Calculated properties

[DFT-PBEsol] hexagonal NbPd3 (space group P63/mmc, no. 194): density = 11.41 g/cm³, energy above competing phases = 26 meV/atom, states at Fermi level = 0.59 per eV per atom
[DFT-r2SCAN] tetragonal Hf26Nb2Mo4C19N13 (space group P4/mmm, no. 123): density = 12.30 g/cm³, energy above competing phases = 27 meV/atom, cohesive energy = 7.68 eV/atom, states at Fermi level = 0.23 per eV per atom
[r²SCAN+U] triclinic NaCa3CeV3O13 (space group P-1, no. 2): density = 3.80 g/cm³, energy above competing phases = 21 meV/atom
[DFT-PBEsol] tetragonal Ba4AcIn2SnO10 (space group P4/mmm, no. 123): density = 7.04 g/cm³, energy above competing phases = 37 meV/atom, states at Fermi level = 0.07 per eV per atom
[r²SCAN+rVV10] triclinic Lu6PtI10 (space group P-1, no. 2): density = 6.90 g/cm³, energy above competing phases = -4 meV/atom, cohesive energy = 4.20 eV/atom
[DFT-r2SCAN] MgNi2Pt9Zn4 (space group Pmmm): density = 15.78 g/cm³, energy above competing phases = 29 meV/atom, cohesive energy = 4.73 eV/atom, states at Fermi level = 0.50 per eV per atom
[DFT-r2SCAN] Ca3MgGa8O16 (space group Pm): density = 5.65 g/cm³, cohesive energy = 5.12 eV/atom
[DFT-r2SCAN] trigonal Zr27O11 (space group P321, no. 150): density = 6.77 g/cm³, energy above competing phases = 86 meV/atom, cohesive energy = 6.52 eV/atom, states at Fermi level = 0.45 per eV per atom
[r²SCAN+U] orthorhombic TiRe2O6 (space group Pbcn, no. 60): density = 9.13 g/cm³, energy above competing phases = 79 meV/atom
[DFT-r2SCAN] tetragonal Lu4ScN5 (space group I4/m, no. 87): density = 10.39 g/cm³, energy above competing phases = 17 meV/atom, cohesive energy = 6.56 eV/atom
[B3LYP] BiRh15(BO3)16 (space group R-3): density = 5.92 g/cm³
[r²SCAN+rVV10] trigonal Mg10(CN2)9Br2 (space group P-3m1, no. 164): density = 2.74 g/cm³, energy above competing phases = 32 meV/atom, cohesive energy = 5.37 eV/atom